formula, functional, remark, result
Pm-3n Nb3Sn(100) on Pnma NiSi(001), r2SCAN+rVV10, -, interfacial work of separation 3.93 J m-2; shortest nearest-neighbor distance across the interface 2.52 Å; Φ(Nb3Sn) − Φ(NiSi) -0.949 eV
P6/mmm CoSn(0001)/R-3m Ba3V2O8(0001) interface, r2SCAN+rVV10, this method failed a lab check: work of separation, interfacial work of separation 0.526 J m-2
Ir(001) deposited on V2O5(001) (shcherbinaite structure), r2SCAN+rVV10, this method failed a lab check: a work of adhesion's change between two substrates, interfacial work of separation 1.09 J m-2; work of adhesion (lesser of the work of separation and twice the metal surface energy) 1.09 J m-2; Young–Dupré contact angle 134 °
P63/mmc WS2(0001) on F-43m CdTe(111)B, r2SCAN+rVV10, -, interfacial work of separation 0.348 J m-2; shortest nearest-neighbor distance across the interface 2.96 Å; potential step due to the interface dipole -0.367 eV
I4/mcm W5Si3(110) on F-43m CdSe(110), r2SCAN+rVV10, this method failed a lab check: work of separation, interfacial work of separation 1.80 J m-2
"Fm-3m YH2(111)/Fm-3m Cu(110) interface, lattice match 3", r2SCAN+rVV10, -, interfacial work of separation 1.90 J m-2; shortest nearest-neighbor distance across the interface 1.70 Å; Φ(YH2) − Φ(Cu) -1.56 eV
P4/mbm Ta3B2(100)/Pnma SrCO3(001) interface, r2SCAN+rVV10, this method failed a lab check: work of separation, interfacial work of separation 1.28 J m-2
Pm-3m ThRh3(110)/Fm-3m PtIn2(111) interface, r2SCAN+rVV10, -, interfacial work of separation 3.35 J m-2; shortest nearest-neighbor distance across the interface 2.64 Å; Φ(ThRh3) − Φ(PtIn2) 0.0303 eV
Cmce CoGe2(201)/Fm-3m Ir(110) interface, r2SCAN+rVV10, -, interfacial work of separation 4.40 J m-2; shortest nearest-neighbor distance across the interface 2.42 Å; Φ(CoGe2) − Φ(Ir) -0.257 eV
R-3m Bi(0001) on Amm2 BaTiO3(010), r2SCAN+rVV10, this method failed a lab check: work of separation, interfacial work of separation 0.355 J m-2
Ir(111) on BaO(001) (rock salt structure), r2SCAN+rVV10, this method failed a lab check: a work of adhesion's change between two substrates, interfacial work of separation 1.09 J m-2; work of adhesion (lesser of the work of separation and twice the metal surface energy) 1.09 J m-2; Young–Dupré contact angle 129 °
Pm-3n Nb3Te(111) on P63/mmc V2AlC(0001), r2SCAN+rVV10, -, interfacial work of separation 4.26 J m-2; shortest nearest-neighbor distance across the interface 2.61 Å; Φ(Nb3Te) − Φ(V2AlC) -1.32 eV
Pnma PtSi(101)/P6/mmm YCu5(10-10) interface, r2SCAN+rVV10, -, interfacial work of separation 3.21 J m-2; shortest nearest-neighbor distance across the interface 2.42 Å; Φ(PtSi) − Φ(YCu5) 1.70 eV
R-3m Ti5Al2C3(0001)/I4/mmm Ba2HfS4(001) interface, r2SCAN+rVV10, this method failed a lab check: work of separation, interfacial work of separation 1.73 J m-2
P21/m MoTe2(001)/R3m InSe(0001) interface, r2SCAN+rVV10, this method failed a lab check: work of separation, interfacial work of separation 0.261 J m-2
P63mc InN(10-10) on Cccm SrGa2Te4(010), r2SCAN+rVV10, -, interfacial work of separation 0.910 J m-2; shortest nearest-neighbor distance across the interface 2.49 Å; potential step due to the interface dipole 1.28 eV
"P21/m Ta2Se3(10-1)/Fm-3m Cu(110) interface, lattice match 4", r2SCAN+rVV10, -, interfacial work of separation 1.18 J m-2; shortest nearest-neighbor distance across the interface 2.33 Å; Φ(Ta2Se3) − Φ(Cu) 0.120 eV
P-43m Cu3TaSe4(110)/Fm-3m CeO2(110) interface, r2SCAN+rVV10, -, interfacial work of separation 0.878 J m-2; shortest nearest-neighbor distance across the interface 1.87 Å; potential step due to the interface dipole 1.08 eV
R-3m RbNdS2(10-11) on Pnma Sb2Se3(101), r2SCAN+rVV10, -, interfacial work of separation 0.470 J m-2; shortest nearest-neighbor distance across the interface 2.45 Å; potential step due to the interface dipole -1.67 eV
P63/mmc Nb2AlC(0001) on Pm-3m KMgF3(100), r2SCAN+rVV10, this method failed a lab check: work of separation, interfacial work of separation 0.896 J m-2
"Fm-3m Cu(111)/Pm-3m Na3OCl(100) interface, lattice match 3", r2SCAN+rVV10, this method failed a lab check: work of separation, interfacial work of separation 1.01 J m-2
R-3m NaTmS2(10-14) on F-43m GaAs(100), r2SCAN+rVV10, -, interfacial work of separation 0.840 J m-2; shortest nearest-neighbor distance across the interface 2.49 Å; potential step due to the interface dipole -1.22 eV
P-421c Pd4S(100)/R3m MoS2(0001) interface, r2SCAN+rVV10, this method failed a lab check: work of separation, interfacial work of separation 1.29 J m-2
Cu(001) deposited on SnO2(110) (rutile structure), r2SCAN+rVV10, this method failed a lab check: a work of adhesion's change between two substrates, interfacial work of separation 1.78 J m-2; work of adhesion (lesser of the work of separation and twice the metal surface energy) 1.78 J m-2; Young–Dupré contact angle 96.7 °